DFT results

compound & symmetry & system & theory & remark & result \\
\hline
wurtzite GaN & - & Tc on Ga's site, net spin 1 μB at charge +1 and 0 μB at charge 0 & HISS & such barriers missed their lab check, and real ones can be far lower & ΔE$_b$ for electron capture, q = +1 (classical, from potential energy curves along the configuration coordinate) 0.39 eV; Marcus barrier for conduction-band electron capture by the +1 charge state 0.36 eV; Marcus hole-capture barrier, q = 0 1.80 eV \\
MoCp(CO)2 adsorbed on Mo(110) precovered with 11.4 O per nm² & - & periodic surface cell of 1.75 square nanometres & rev-vdW-DF2 & the layer has a lower arrangement that the search missed & nearest-neighbour distance from adsorbate Mo to surface Mo 2.70 Å; shortest C–Mo bond length between adsorbate and surface 2.06 Å; shortest O–Mo bond length between adsorbate and surface 2.15 Å; longest Mo-C bond length in the adsorbate 2.36 Å; longest carbon-carbon bond length in the adsorbate 1.44 Å; longest C-O bond length in the adsorbate 1.35 Å \\
N-doped amorphous In-Ga-O (one N_O, In:Ga = 1:1) & - & site-averaged value & HISS & a learned potential made the glass; not checked against measurements, and a related check on crystals missed & energy of the oxygen vacancy filling reaction with half a molecule of N$_2$ (defect charge 0 unfilled and -1 filled, Fermi level at the conduction band minimum, negative if favoured) -0.32 eV; energy of the oxygen vacancy filling reaction with half a molecule of N$_2$ (defect charge +2 unfilled and -1 filled, Fermi level at the conduction band minimum, negative if favoured) -1.07 eV \\
a-InZnO (In:Zn = 1:2) & - & Zn atom (bonded to 4 O and 1 H; to 5 O without the defect; 1.94 Å from the defect) at an O vacancy holding one H (charge +1; as H on metal; the missing O was bonded to 1 In and 2 Zn; nearest metals Zn at 1.9 Å, In at 2.0 Å, Zn at 2.0 Å, In at 3.2 Å and Zn at 3.3 Å) & LAK on r2SCAN geometries & such values missed their lab check; a learned potential made the glass & ⁶⁷Zn NMR quadrupolar coupling parameter C_Q -10.6 MHz \\
Ru(0001), with a quarter layer of O in hcp hollows (2×2) & - & Si atom (in Br2Si; bonded to 2 Br, and to O and Ru of the surface) of reacted SiBr4 (split into Br2Si (on O and Ru) and 2 × Br (on Ru)), coverage 0.99 per nm² & PBEsol ΔSCF on r2SCAN+rVV10 geometries & its lab check passed, but had no case like this; other products may be lower & binding energy E$_b$ of the silicon 2p3/2 level with respect to the Fermi energy after calibration to one experimental line 100.48 eV \\
fluorinated (111) facet of bixbyite In$_2$O$_3$ carrying 3.4 F per square nanometre & - & reaction In(hfac)* + F* + Hhfac(g) → In(hfac)2* + HF(g) at a top In atom (originally bonded to 3 O and 3 F), in-plane supercell area: 1.78 nm2 & rev-vdW-DF2//r2SCAN+rVV10 & not checked against measurements; a state may be metastable & ligand-uptake reaction energy 0.56 eV \\
a 4-atom Pt cluster on graphene & - & lowest form found, unreacted with the surface & PBEsol & the same calculation in r2SCAN+rVV10 missed its lab check; the program warned about an electronic state & average binding energy per atom of the supported cluster, free-atom reference (positive = bound) 3.65 eV \\
O dangling bond (backed by one Si) with F in place of the O near the interface of SiO2 on the polar faces of 4H-SiC & - & 3.3 Å into a-SiO$_2$ from interface 1 (a-SiO$_2$ on Si-face (0001) 4H-SiC) & HISS & one site in one model; shallow levels aren't counted & stable net charge throughout the forbidden gap of the 4H polytype of SiC 0.00 e \\
B$_3$Ru$_2$ & P6$_3$/mmc & - & r2SCAN + Boltzmann transport & this method missed its lab check & ρ$_{ph}$ along the a axis at 673 K 11.9 μΩ cm; ρ$_{ph}$ along the c axis at 673 K 24.1 μΩ cm; ρ$_{ph}$,avg at 673 K (average over directions) 14.3 μΩ cm \\
a-InGaO (In:Ga = 1:2) & - & O atom (bonded to 2 In and 2 Ga; 2.41 Å from the defect) at an O vacancy holding one H (charge -1; as H on metal; the missing O was bonded to 2 In and 1 Ga; nearest metals Ga at 1.5 Å, In at 2.0 Å, In at 2.4 Å, Ga at 3.0 Å and Ga at 3.4 Å) & r2SCAN & not checked against measurements; a learned potential made the glass; metals trap two of the electrons, and in HSE06 such forms are almost never as stable as charge +1; without the cell's charged background, about 0.2 eV higher per unit of positive charge; with the core hole its sign may differ & initial-state contribution to the O 1s binding energy shift from the average over O atoms in the defect-free film -0.29 eV; O 1s binding energy shift in the initial-state approximation, relative to the same atom without the defect -0.16 eV \\
a-GaZnO (Ga:Zn = 1:1) & - & Ga atom (neighbours O at 1.80, 1.84 and 1.86 Å; nearest metal Zn at 2.84 Å; 2.02 Å from the defect) with the most spin in its sphere at an O vacancy (charge +1; the missing O was bonded to 2 Ga and 2 Zn; nearest metals Zn at 1.9 Å, Ga at 2.0 Å, Ga at 2.5 Å, Zn at 2.6 Å and Zn at 3.1 Å) & LAK on r2SCAN geometries & a learned potential made the glass; this form is never the stable one in HSE06 & spin-up minus spin-down s-electron count in the atomic PAW sphere 0.042 electrons; p spin population ρ$_p$ inside the atom's PAW sphere 0.067 electrons; d spin density integrated over the atom's PAW sphere 0.016 electrons \\
a Si dangling bond (backed by two Si and one O) near the interface of SiO2 on Si(001) & - & 1.2 Å into the Si from interface 1, total charge 0, reaction: Si• + NH3 → Si-NH2 + H & HSE06 & one path at one site in one model; the released atom ends up bonded, not free; an end point may not be fully relaxed; more than one step, with one saddle converged; the path dips below its end; not checked against measurements & reverse activation energy 0.59 eV \\